Task: estimate the GGA-PBE result for Na3FeO4 [Pmn21] (+1.6% biaxial strain in the (001) plane, other dimensions held).
Answer: maximum atom-resolved spin moment 2.105 Bohr magnetons